compound; symmetry; theory; calculated VBM–CBM gap [eV]
Mg3SeTe2; Cm; HSE; 2.97